Computed values

| Compound | Symmetry | Case | Method | Volume [Å³ per atom] |
|---|---|---|---|---|
| Mo2 S1 Se3 | Imm2, orthorhombic | (010) in-plane biaxial strain of +2% | r2SCAN+D3(BJ) | 20.5 |
| MoCrB4 | P6/mmm | +0.75% uniaxial strain along [1-100] | GGA-PBE | 8.3 |